DFT results

We ran r2SCAN+rVV10 on a surface Si atom (bonded to 4 Ni and Si, and to N of the adsorbate; 0.1 Å above the adsorbate-free surface's top heavy atom) beside intact adsorbed SiH2(NHtBu)2 on NiSi(010) (clean surface, Pnma indexing, b = shortest axis) (coverage 0.44 per nm²) (remark: the thin slab distorts; the surface is metastable, as it has a lower form) and found that its smallest bond length d(Si–Ni) is 2.25 Å, its longest Si–Ni bond length is 2.54 Å, its r(Si-Si) is 2.46 Å and its Si–N bond length to the adsorbate is 1.96 Å.